Calculations on silicon adatom on silicon-precovered ruthenium (0001) (12.6 × 10¹⁴ preadsorbed atoms/cm²) (supercell area of 1.59 nm²) with r2SCAN+rVV10//rev-vdW-DF2 (remark: the same calculation in rev-vdW-DF2 missed its lab check on clean surfaces; the layer has a lower arrangement that the search missed; the search may have missed a lower arrangement of the layer; the clean surface's cell may differ in width) yield an adsorption energy difference from the bare surface (positive if weaker) of 0.33 eV.
Calculations on an O atom (bonded to H and P; donating an H bond to O; O-P 1.57 Å) of intact adsorbed BuPO3H2 on hydroxylated anatase TiO$_{2}$(001) at a terminal OH coverage of 4.7 nm⁻² (coverage = 0.78/nm2) with HSE06 ΔSCF on r2SCAN+rVV10 geometries (remark: its lab check passed, but had no case like this; the real surface's full reconstruction is left out) yield an O 1s binding energy (referenced to the vacuum level of the adsorbate-free surface, calibrated to one measured line) of 538.55 eV and a ΔBE(O 1s) vs. the substrate peak of 2.79 eV.
Calculations on the band of the antisymmetric Si-C stretch of CH3 bonded to Si (mixed with the rock of CH3 bonded to Si; one mode per cell) at the reacting site after the step SiMe3(NMe2) → SiMe3* + NMe2* on bare low-quartz SiO$_{2}$(0001) closed by Si-O-Si bridges (1.4 nm² surface cell) with r2SCAN+rVV10 (remark: such values missed their lab check in r2SCAN+rVV10; the product may have lower forms) yield a harmonic frequency of 681 cm⁻¹ and a harmonic frequency with H replaced by D of 548 cm⁻¹.
With DD-PBE0 on HSE06 geometries, we obtain for Au on a lattice site paired with Mn in an interstitial position (Au$_\text{Si}$–Mn$_\text{i}$) in Si (charge -1, spin 5/2, about C3v symmetry, nucleus: Si with 3 Si at 2.33 to 2.39 Å, 1 Au at 2.43 Å and 1 Mn at 2.76 Å, 2.76 Å from the atom with the most spin, mean of 3 alike) (remark: sensitive to the k-mesh) a Voronoi spin population of the atom of 0.072 electrons.
With HSE06, we obtain for Hf-site Sc paired with Hf-site Zr (ScHf–ZrHf) in HfO$_{2}$ (space group Pca2$_{1}$) (charge 0, spin 1/2, about C1 symmetry, nucleus: Hf with 7 O at 2.03 to 2.24 Å, 2.24 Å from the atom with the most spin) (remark: the electron may be partly the host's own; the isotropic part lacks core polarization) a ¹⁷⁷Hf principal hyperfine coupling constant (smallest in magnitude) of -14.9 MHz, an intermediate-magnitude principal value of the ¹⁷⁷Hf hyperfine tensor of -15.7 MHz and a ¹⁷⁷Hf principal hyperfine coupling constant (largest in magnitude) of -16.1 MHz.
Calculations on a Ga atom (bonded to 4 O; 3.34 Å from the defect) at an O vacancy holding one H (charge +1; as H on metal; the missing O was bonded to 1 In and 2 Ga; nearest metals Ga at 1.7 Å, Ga at 1.8 Å, In at 2.6 Å, Ga at 3.3 Å and In at 3.7 Å) in amorphous indium gallium oxide with an atomic In:Ga ratio of 1:5 with r2SCAN (remark: not checked against measurements; a learned potential made the glass; without the cell's charged background, about 0.2 eV higher per unit of positive charge; with the core hole its sign may differ) yield a Ga 1s XPS binding energy shift (initial-state approximation) referenced to the mean of all Ga sites in the defect-free film of 0.07 eV and an initial-state chemical shift of the Ga 1s XPS binding energy from the same atom's defect-free value of -0.02 eV.
Calculations on vacancy-assisted vanadium migration in TaN (space group P$\bar{6}$2m) (on the Ta sublattice, in a pair with one Ta vacancy) with PBEsol on r2SCAN geometries (remark: not checked against measurements; activation energies built on it missed their lab check) yield a migration barrier within the (001) plane of 4.03 eV, an upper-bound activation energy for migration in three dimensions of 4.66 eV and an energy of the highest solute–vacancy exchange transition state above the lowest-energy solute–vacancy pair of 2.96 eV.
Calculations on an Al vacancy (VAl) in theta-Al$_{2}$O$_{3}$ (Al site surrounded by 4 O atoms averaging 1.77 Å away, m$_{tot}$(q = 0) = 3 μB, m$_{tot}$(q = -1) = 2 μB) with HSE06 (remark: the spin is unsure) yield an offset ΔQ of the potential energy curve minima for charge states 0 and -1 of 1.71 amu^½ Å and a largest single-atom relaxation between charge states 0 and -1 of 0.18 Å.
Calculations on EtOH adsorbed on GaN(10-10), with one F on each top Ga and one H on each top N (molecular adsorbate, areal density 1.01 nm⁻²) with r2SCAN+rVV10 yield a sum of the net atomic Bader charges over the adsorbate of 0.04 e and an adsorbate-induced shift of the vacuum level of -0.67 eV.
Calculations on an N vacancy plus F close to the interface between SiO$_{2}$ and a polar face of GaN (d = 5.9 Å into GaN, interface 2: N-polar GaN(000$\bar{1}$)/SiO$_{2}$) with HISS (remark: one site in one model; the same calculation in HSE06 missed its lab check) yield a +2/0 CTL relative to the GaN VBM of 3.18 eV.
With r2SCAN on HSE06 geometries, we obtain for N-site Sb (SbN) in AlN (charge -1, spin 1/2, about Cs symmetry, nucleus: Al with 4 N at 1.86 to 1.93 Å and 1 Al at 2.63 Å, 2.63 Å from the atom with the most spin, mean of 2 alike) a quadrupole coupling constant C$_{Q}$(²⁷Al) of 3.10 MHz and a Voronoi spin population of the atom of 0.102 electrons.
Calculations on the reaction Al(CH3)3(g) → Al(CH3)2* + CH3* (dissociative adsorption) at two neighbouring top atoms (bare C and bare C) on 4H-SiC(000$\bar{1}$) that is otherwise covered with H (0.98 nm² supercell) with r2SCAN+rVV10 (remark: not checked against measurements; its electronic state is in doubt) yield an adsorption energy before reaction (negative if bound) of -0.97 eV.
With LDA, we obtain for polar orthorhombic HfO$_{2}$ (space group 29) with cation-site Sr at 6.25% and compensating O vacancies on 3.12% of the O sublattice (on a (001) polar-phase template at +2% epitaxial strain, in its own energetically favored orientation, one Hf$_{30}$Sr$_{2}$O$_{62}$ quasirandom configuration) (remark: not checked against measurements) a ΔE vs. polar Pca21 film of -18.6 meV per formula unit.
With r2SCAN, we obtain for Ru_Ni at the CSL interface between NiAl(110) and bcc Ta(110) (solute on the most open Ni site, interfacial coverage 1 atom / 0.70 nm², surface cells matched 2:3, rotation 0°, Ta strained 0.1% and 0.1%) (remark: not checked against measurements; an idealized interface, with no sites tried inside the Ta) a solute segregation energy, referenced to a substitutional site in bulk NiAl (negative values favour segregation) of -0.17 eV.
Calculations on an ordered monolayer of the thiol C11H25NS (R-SH → RS* + ½ H2, R = 11-aminoundecyl) on Ir(111) (clean surface) (molecular coverage 5.24 nm⁻², 1 per periodic cell) with r2SCAN+rVV10 on rev-vdW-DF2 geometries (remark: this kind of calculation missed its lab check; such changes were mostly too negative) yield a work function shift ΔΦ on coating of -2.67 eV.
Calculations on the gas-phase reaction Co(Me-amd)2 → Co(CH3NC(CH3)N)(Me-amd) + CH3 (Me-amd: N,N'-dimethylacetamidinate) with a collision-limit estimate on PBE0-D3(BJ) with Lindemann falloff (remark: not checked against measurements; a ground state's spin is unsure) yield a log10 of an upper bound on the rate constant in s⁻¹ at 300 °C, in 100 Pa of N$_{2}$ of -10.5.
With BEEF-vdW on rev-vdW-DF2 geometries, we obtain for an ordered monolayer of the phosphonic acid C11H25O3P (R-PO(OH)2 → RPO3H* + H*, R = undecyl, H* on a surface anion) on clean rutile SnO$_{2}$ (110) surface (molecular coverage 3.11 nm⁻², 2 per periodic cell) (remark: this kind of calculation missed its lab check; sensitive to the slab's thickness; such changes were mostly too negative; a proton has passed between the heads, so the equation gives their average form) a WF shift vs. uncoated substrate (flat-band vacuum-level step) of -1.27 eV.
With PBEsol, we obtain for adsorbed Pt cluster of size n = 2 on Rh(111) (without surface reaction) (remark: the same calculation in r2SCAN+rVV10 missed its lab check) an energy of the heaped or upright form relative to the flat-lying form of 2.39 eV.
With harmonic transition-state theory on r2SCAN+rVV10//rev-vdW-DF2, we obtain for CH$_{4}$* dissociation to CH$_{3}$* and H* on the Al/Co-terminated CoAl(110) surface at a preadsorbed AlCl coverage of 4.4 nm⁻² (supercell area of 0.91 nm²) (remark: the same calculation in rev-vdW-DF2 missed its lab check on clean surfaces' barriers; the program warned about an electronic state; the slab's lower magnetic state isn't used) a 200 °C forward rate constant, log10(k/s⁻¹) of 5.3, a 300 °C forward rate constant, log10(k/s⁻¹) of 6.2 and a 400 °C forward rate constant, log10(k/s⁻¹) of 6.8.
Calculations on the gas-phase ion-pair formation e⁻ + Mo(NCMe)2 → Mo(NCMe)⁻ + MeCN⁺ + e⁻ (NCMe: acetonitrile) with ωB97M-V//ωB97X-D3(BJ) (remark: not checked against measurements; a ground state's spin is unsure) yield a reaction threshold energy from thermochemistry at 0 K of 12.95 eV.
Calculations on the band of the antisymmetric Si-C stretch of CH3 bonded to Mo and Si (one mode per cell) at the reacting site after the step SiHMe3 → SiMe3* + H* on bare (110)-oriented Mo (1.1 nm² surface cell) with PBEsol (remark: not checked against measurements; the product may have lower forms) yield an out-of-plane IR intensity per cell of 0.0 km/mol.
With rev-vdW-DF2, we obtain for the reaction Ti(CH3)2Cp2* → Ti(CH3)2(Cp)* + (Cp)* on Si-terminated C54-TiSi2(111) precovered with 5.5 I per nm² (supercell area of 1.82 nm²) (remark: this method missed its lab check on clean surfaces' barriers; DFT didn't follow the whole path) an E$_{TS}$ − E(gas-phase reactant) of 0.90 eV.
With r2SCAN+rVV10, we obtain for the reaction HCl(g) → Cl(surface) + 1/2 H2(g) on rearranged clean β-Si$_{3}$N$_{4}$(0001) + 2.7 Cl(ads) per nm² (1.50 nm² supercell) (remark: not checked against measurements; a rebuilt layer, which a real surface needn't reach; its edge-sharing tetrahedra may be unusually reactive) an integral reaction energy at this coverage, averaged from zero coverage of -1.39 eV.
With HSE06 on r2SCAN+rVV10 geometries, we obtain for P21/c monoclinic ZrO$_{2}$ in which Se occupies 1.56% of the anion sites (unstrained Zr$_{32}$O$_{63}$Se supercell) (remark: not checked against measurements) a computed electronic band gap (counting any defect levels) of 3.9 eV.
With r2SCAN-D4//ωB97X-D3(BJ), we obtain for gaseous Pd(OH)(dmap) (name: (1-dimethylamino-2-propoxo)(hydroxo)palladium) a S–T gap E$_{triplet}$ − E$_{singlet}$ (without ZPVE) of 0.24 eV.
With HISS, we obtain for an As vacancy with added H near the interface of Al2O3 on cation-terminated In0.5Ga0.5As(001) (2.0 Å into the In0.5Ga0.5As from interface 1, the upper cation-terminated (001) face of In0.5Ga0.5As against Al2O3) (remark: one site in one model; one charge is only metastable; the passivant doesn't stay bonded at the defect; includes a wider rearrangement of the stack; the same calculation in HSE06 missed its lab check) a 0/-1 CTL relative to the In$_{0.5}$Ga$_{0.5}$As VBM of 2.11 eV and a 0/-2 CTL relative to the In$_{0.5}$Ga$_{0.5}$As VBM of 1.43 eV.
Calculations on a Ga atom (bonded to 4 O; 3.69 Å from the defect) at an O vacancy holding one H (charge -1; as H on metal; the missing O was bonded to 1 In, 1 Ga and 1 Zn; nearest metals Zn at 1.7 Å, In at 2.0 Å, Ga at 2.6 Å, Ga at 3.4 Å and Ga at 3.6 Å) in amorphous InGaZnO4 (cooled at 3 K/ps) with r2SCAN (remark: not checked against measurements; a learned potential made the glass; metals trap two of the electrons, and in HSE06 such forms are almost never as stable as charge +1; without the cell's charged background, about 0.2 eV higher per unit of positive charge; with the core hole its sign may differ) yield a Ga 1s XPS binding energy shift (initial-state approximation) referenced to the mean of all Ga sites in the defect-free film of -0.18 eV and an initial-state chemical shift of the Ga 1s XPS binding energy from the same atom's defect-free value of -0.04 eV.
Calculations on Pt on Ga's site in zinc-blende GaSb (space group F-43m) with r2SCAN+rVV10 with HSE06 band edges (remark: a charge may not be stable; a further charge may be stable) yield a lowest stable charge state of -2 e.
Calculations on an O vacancy with added H and F near the interface of amorphous HfO2 on amorphous SiO2 (0.3 Å into the amorphous HfO2 from interface 1) with HSE06 (remark: one site in one model) yield a net magnetic moment (spin only) in charge state +2 of 0.00 μ_B.
With r2SCAN+rVV10, we obtain for the reaction O-H* + WF6 → O-WF5* + HF (first ligand exchange) on GaAs(110) passivated with OH on Ga and H on As, one on each top-layer atom (1.35 nm² supercell) a Bader charge on the reacting H atom in the transition state of 0.70 e, a Bader charge on the reacting W atom in the transition state of 3.41 e and a Bader charge on the reacting F atom in the transition state of -0.69 e.
With r2SCAN, we obtain for an O atom (bonded to 3 In and 1 Ga; 3.14 Å from the defect) at interstitial H (charge -1; as a hydroxyl; nearest metals In at 2.5 Å, Ga at 2.6 Å, In at 2.6 Å, In at 2.7 Å and In at 3.3 Å) in amorphous indium gallium oxide with an atomic In:Ga ratio of 2:1 (remark: not checked against measurements; a learned potential made the glass; metals trap two of the electrons, and in HSE06 such forms are almost never as stable as charge +1; without the cell's charged background, about 0.2 eV higher per unit of positive charge; with the core hole its sign may differ) an O 1s XPS binding energy shift (initial-state approximation) referenced to the mean of all O sites in the defect-free film of 0.04 eV and an initial-state chemical shift of the O 1s XPS binding energy from the same atom's defect-free value of -0.43 eV.
With r2SCAN+rVV10, we obtain for a Br atom (bonded to Si and Co of the surface) of reacted TiBr4 (split into Br3Ti (on Co and Si) and Br (on Co and Si)) on bare CoSi2(111), ending in a Si-Co-Si trilayer (coverage 0.91 per nm²) (remark: other products may be lower) a Br(adsorbate)-Si(surface) bond distance of 2.29 Å, a Br(adsorbate)-Co(surface) bond distance of 2.54 Å and a perpendicular height above the outermost heavy atom of the adsorbate-free substrate of 1.9 Å.